An O atom (bonded to 1 In, 1 Ga and 1 Zn; 2.64 Å from the defect) at an O vacancy holding one H (charge +1; as H on metal; the missing O was bonded to 2 Ga and 1 Zn; nearest metals Zn at 2.0 Å, Ga at 2.5 Å, Ga at 3.3 Å, In at 3.6 Å and In at 3.7 Å) in amorphous InGaZnO4 of low density (4.75 g/cm³) was studied in r2SCAN (remark: not checked against measurements; a learned potential made the glass; includes a lasting rearrangement of the glass; without the cell's charged background, about 0.2 eV higher per unit of positive charge; with the core hole its sign may differ), where its O 1s BE shift (initial state only) vs. mean O BE of the defect-free film equals 0.57 eV and its initial-state O 1s core-level shift (CLS) from the same atom's binding energy in the pristine structure equals -0.05 eV.